Calculated properties

r2SCAN+rVV10 gives NiAs-type chromium monotelluride (space group P63/mmc) an E_f of -0.36 eV per atom.